Calculated properties

## a-InGaZnO₄ (cooling rate 3 K/ps), O atom (bonded to 2 In and 1 Zn; 3.97 Å from the defect) at interstitial H (charge -1; as H on metal; nearest metals Zn at 1.6 Å, Ga at 2.0 Å, Zn at 2.2 Å, Zn at 2.8 Å and Ga at 2.9 Å)
r2SCAN results
remark: such values missed their lab check; a learned potential made the glass; usually not the lowest form at this charge
quadrupole coupling C_Q of ¹⁷O: 4.28 MHz
field-gradient asymmetry η: 0.81